compound	space group	system	theory	interatomic distance d_O–C from the defect O, averaged over 2 adjacent C atoms [Å]
cubic C	Fd-3m	O–Sn complex (O_C–Sn_C), q = 0, point group Cs	RPBE at r2SCAN's lattice	1.403